DFT results

C2SiZr (No. 156), +1.6% equibiaxial strain in (0001)
functional: HSE06@PBE
calculated band gap: 1.69 eV

Cu-Co compound CuCo (No. 187), at the lattice parameters of RhCo
functional: WC
calculated band gap: 0.00 eV